SnCa6S8 (Fm-3m) was studied in PET-OMat-S (machine-learned potential), where its longitudinal speed of sound in a polycrystal equals 5.804 km/s, its transverse speed of sound in a polycrystal equals 3.430 km/s and its elastic Debye temperature equals 388.7 K.
Within PET-OMAD-S (machine-learned potential), MoHf2N3 (Immm) is found to have a shear modulus (Hill average) of 122.9 GPa, a Young's modulus (Hill average) of 317.6 GPa, a Poisson's ratio (Hill average) of 0.292, a longitudinal speed of sound in a polycrystal of 5.772 km/s, a transverse speed of sound in a polycrystal of 3.130 km/s and an elastic Debye temperature of 468.7 K.